Simulation summary

crystal; case; theory; remark; abs. face-to-face vacuum-level offset [eV]
unsupported 6-cation-layer HfO2 (001) slab cleaved from the tetragonal P42/nmc phase; indices for (a, b, c) = (3.6, 3.6, 5.2) Å, 1 NH3(ads) per 25 Å² on each side; HSE06 on r²SCAN+rVV10 geometries; "not checked against measurements; the film left that phase as it relaxed, and what it became depends on the search; sensitive to the arrangement of H"; 0.01